Computed values

formula, symmetry, system, functional, remark, result, experiment
PdRuSi2Te2, P21/c, "(100) surface, slab: large", the study of adsorption in HSE06+D4 (starting from r2SCAN+rVV10's structures), -, adsorption energy of CO by HSE06+D4 -0.69 eV, -
π-BO3Y, -, interstitial hydrogen atom (H_i), "derived from HSE06, and from the study of a defect (r2SCAN, against HSE06's band edges)", -, formation energy of H⁺ at hydrogen's donor level 2.31 eV, -
B2 AlRu, -, -, r2SCAN meta-GGA, -, density 8.02 g/cm³; energy above competing phases -74 meV/atom; cohesive energy 5.66 eV/atom; states at Fermi level 0.77 per eV per atom, density = 7.95 g/cm³ (B2)
MgRh2Zr, No. 225, -, DFT (PBEsol), -, density 8.42 g/cm³; energy above competing phases -56 meV/atom; states at Fermi level 0.26 per eV per atom, -
Ni2InPb2Bi4, Pmn21, -, r2SCAN meta-GGA, -, shear modulus 5 GPa; Young's modulus 15 GPa, -
Ca2FeCr2TiO8, Pmn21, -, r2SCAN meta-GGA, -, bulk modulus 187 GPa, -
PtTe5, No. 164, -, r2SCAN+D4, -, bulk modulus 33 GPa, -
Ir2MnSi, No. 139, -, r2SCAN meta-GGA, -, largest atomic moment 3.67 μB; magnetisation 0.00 T; size of the spin polarisation at Fermi level 0.00 %; lead of parallel spins over the best other order -15 meV per magnetic atom, -
anti-Ruddlesden-Popper Sr4Sb2O, I4/mmm, -, r2SCAN+rVV10, -, formation energy -1.8 eV per atom, -
AlFeHf, No. 74, "double counting: fixed, kelvin: 600, wavelength: 633", "r2SCAN+DMFT at 600 K with a fixed double counting, paramagnetic, from the conductivity under 0.5 eV", -, plasma energy of the conductivity under 0.5 eV by DMFT 4.41 eV, -
As10Cs2Na2P2PbSi11 (001), No. 6, -, r2SCAN meta-GGA, -, surface energy 0.2 J/m², -
AgAu32Sr18, No. 25, -, r2SCAN+rVV10, -, density 10.17 g/cm³; energy above competing phases 38 meV/atom; cohesive energy 3.85 eV/atom; states at Fermi level 0.32 per eV per atom, -
Ca23O32RbTaZr3, No. 42, -, r2SCAN0, -, formation energy -3.3 eV per atom, -
SrLa7Al8O24, Pm-3m, (01-12) surface, r2SCAN meta-GGA, -, surface energy 1.6 J/m², -
Cd3Mg2Se5 (100), No. 119, -, r2SCAN+rVV10, -, surface energy 0.5 J/m², -
Ba2La14Al4O5Te2, I4/mmm, -, r2SCAN+rVV10, -, magnetic moment 0.0 μB per atom, -
GaRu4Sc5, No. 65, -, r2SCAN meta-GGA, -, bulk modulus 138 GPa, -
Sc2Ti11Mo8Pt3B24, Pmmm, -, r2SCAN meta-GGA, -, volume 10 Å³ per atom, -
Li5Sr3CuSi3O12, P21, -, r2SCAN meta-GGA, -, density 3.91 g/cm³; cohesive energy 5.47 eV/atom, -
Ba2Ir, P63/mmc, -, r2SCAN+rVV10, -, density 6.12 g/cm³; energy above competing phases 255 meV/atom; cohesive energy 3.99 eV/atom; states at Fermi level 0.45 per eV per atom, -
O10ScSi2Sr2Ta, No. 2, -, HSE06 hybrid DFT, -, "electronic permittivity 3.29; lowest optical vibration at Γ 59 cm⁻¹; highest vibration at Γ, with the longitudinal shift 1020 cm⁻¹", -
Be3Te4Zn, No. 215, -, r2SCAN+rVV10, -, computed band gap 2.2 eV, -
PbLaBiO6, P312, -, HSE06 hybrid DFT, -, computed band gap 3.0 eV, -
CuPdTe, No. 129, -, DFT (PBEsol), -, bulk modulus 120 GPa, -
SrMgTe2, P-3m1, -, r2SCAN+rVV10, -, bulk modulus 43 GPa, -
Tl2Cd7Te10, C2, (10-3) surface, r2SCAN+rVV10, -, surface energy 0.4 J/m², -
TiRhAl5, P4/mmm, -, r2SCAN meta-GGA, -, magnetic moment 0.0 μB per atom, -
AsO10Ta3, No. 1, -, r2SCAN meta-GGA, -, computed band gap 3.1 eV, -
SSeW, No. 7, -, vdW-DF3-opt2, -, density 8.47 g/cm³; energy above competing phases 2 meV/atom, -
CuHfMgNb7O21, No. 1, -, r2SCAN meta-GGA, -, volume 11 Å³ per atom, -
LiNi16Si24Te8 (0001), No. 164, slab: large, RPBE, relaxed again to a volume 8% larger than its try's, adsorption energy of OH by RPBE 0.06 eV; adsorption energy of H2O by RPBE -0.57 eV; adsorption energy of OH less that of H2O by RPBE 0.63 eV, -
CdNa2SnTe4, No. 82, -, HSE06 hybrid DFT, -, computed least direct gap 1.90 eV, -